{"formula": "ordered Mg1.5Zn0.5SnO3", "sg": "P4mm, tetragonal", "case": "at 4.5 GPa", "xc": "HSE06+D3", "volume strain εV [%]": -14.20}
{"formula": "Ta3Nb4C2N5", "sg": "R3m, rhombohedral", "case": "at 8 GPa", "xc": "DFT (r2SCAN)", "volume strain εV [%]": -2.393}
{"formula": "hexagonal GaS", "case": "at 4 GPa", "xc": "HSE06+D3", "volume strain εV [%]": -9.731}
{"formula": "ordered Si0.125Ge0.875", "sg": "P-4m2, tetragonal", "case": "at 1.5 GPa", "xc": "DFT (r2SCAN)", "volume strain εV [%]": -1.891}
{"formula": "La2Zn5Al3", "sg": "P-4m2, tetragonal", "case": "at 4.5 GPa", "xc": "DFT (r2SCAN)", "volume strain εV [%]": -5.171}
{"formula": "K2MgCl2I2", "sg": "I4/mmm, tetragonal", "case": "at 1 GPa", "xc": "hybrid DFT (HSE06)", "volume strain εV [%]": -4.875}
{"formula": "Ce2Ir3PdSi4", "sg": "P-4m2, tetragonal", "case": "at 10 GPa", "xc": "DFT-PBEsol", "volume strain εV [%]": -5.022}
{"formula": "TaWSSe3", "sg": "P-3m1, trigonal", "case": "at 6 GPa", "xc": "r²SCAN+D3(BJ)", "volume strain εV [%]": -8.794}
{"formula": "Ba2YAgO4", "sg": "P4/mmm", "case": "at 20 GPa", "xc": "hybrid DFT (HSE06)", "volume strain εV [%]": -15.88}
{"formula": "ordered Mn3Si1.5Ge0.5", "sg": "R3m, rhombohedral", "case": "at 12 GPa", "xc": "DFT-PBEsol", "volume strain εV [%]": -5.468}
{"formula": "ordered Hf0.25Zr0.25Ti1.5Mn", "sg": "I4/mmm, tetragonal", "case": "at 20 GPa", "xc": "DFT (r2SCAN)", "volume strain εV [%]": -10.94}
{"formula": "Zr2MnZn", "sg": "P4/mmm, tetragonal", "case": "at 7.5 GPa", "xc": "DFT (r2SCAN)", "volume strain εV [%]": -4.917}
{"formula": "Tl3WO3F3", "sg": "R3", "case": "at 8 GPa", "xc": "hybrid DFT (HSE06)", "volume strain εV [%]": -16.66}
{"formula": "Na4SrTe2F2", "sg": "P4/mmm, tetragonal", "case": "at 4 GPa", "xc": "r²SCAN+D3(BJ)", "volume strain εV [%]": -22.55}
{"formula": "AlGa5N5As", "sg": "P3m1, trigonal", "case": "at 3 GPa", "xc": "r²SCAN+rVV10", "volume strain εV [%]": -1.815}
{"formula": "cyclohexasulfur (S)", "case": "at 0.5 GPa", "xc": "HSE06+D3", "volume strain εV [%]": -6.591}
{"formula": "Ca2MnI6", "sg": "P-31m, trigonal", "case": "at 2 GPa", "xc": "rev-vdW-DF2", "volume strain εV [%]": -9.278}
{"formula": "Mg3WPd12", "sg": "P4/mmm", "case": "at 6 GPa", "xc": "DFT (r2SCAN)", "volume strain εV [%]": -3.364}
{"formula": "ordered GeS0.2Se0.6Te0.2", "sg": "R3m, rhombohedral", "case": "at 8 GPa", "xc": "DFT-PBEsol", "volume strain εV [%]": -11.17}
{"formula": "C3H12GaN", "sg": "R3m, rhombohedral", "case": "at 2 GPa", "xc": "HSE06+D3", "volume strain εV [%]": -13.05}
{"formula": "Fe3NiSi4", "sg": "R3, rhombohedral", "case": "at 7.5 GPa", "xc": "DFT-PBEsol", "volume strain εV [%]": -2.994}
{"formula": "SrLa2Pd9", "sg": "R-3m, rhombohedral", "case": "at 8 GPa", "xc": "DFT (r2SCAN)", "volume strain εV [%]": -5.751}
{"formula": "MgGeP2", "sg": "I-42d", "case": "at 1.5 GPa", "xc": "hybrid DFT (HSE06)", "volume strain εV [%]": -1.957}
{"formula": "C2HgN2", "sg": "I-42d, tetragonal", "case": "at 4 GPa", "xc": "HSE06+D3", "volume strain εV [%]": -18.06}
{"formula": "Co2Ag3Al3", "sg": "P4/mmm, tetragonal", "case": "at 7.5 GPa", "xc": "DFT-PBEsol", "volume strain εV [%]": -4.793}
{"formula": "Ba3ZnP2O", "sg": "P4/mmm, tetragonal", "case": "at 4.5 GPa", "xc": "hybrid DFT (HSE06)", "volume strain εV [%]": -9.505}
{"formula": "Ti8Co7Ir", "sg": "I4/mmm, tetragonal", "case": "at 16 GPa", "xc": "DFT (r2SCAN)", "volume strain εV [%]": -7.630}
{"formula": "CClN", "sg": "I4mm", "case": "at 1.5 GPa", "xc": "HSE06+D3", "volume strain εV [%]": -15.87}
{"formula": "Ga7N3As4", "sg": "R3m, rhombohedral", "case": "at 16 GPa", "xc": "DFT (r2SCAN)", "volume strain εV [%]": -12.10}
{"formula": "ordered SrHf0.5Ti0.5O3", "sg": "P4/mmm, tetragonal", "case": "at 10 GPa", "xc": "hybrid DFT (HSE06)", "volume strain εV [%]": -4.796}
{"formula": "W3GaC2", "sg": "P6_3/mmc, hexagonal", "case": "at 4 GPa", "xc": "DFT (r2SCAN)", "volume strain εV [%]": -1.466}
{"formula": "NaLaTi2O6", "sg": "P4/mmm, tetragonal", "case": "at 2.5 GPa", "xc": "DFT (r2SCAN)", "volume strain εV [%]": -1.244}